Calculated properties

We ran r2SCAN+U on Mn3F8 (space group Cmmm) and found that its largest atomic moment is 3.81 μB, its magnetisation is 0.95 T, its size of the spin polarisation at Fermi level is 100 % and its lead of parallel spins over the best other order is 4 meV per magnetic atom.
When CaPb2SnTe2Se2 (space group P4/mmm) is calculated with r2SCAN+rVV10, the net magnetic moment is 0.00 μB per atom.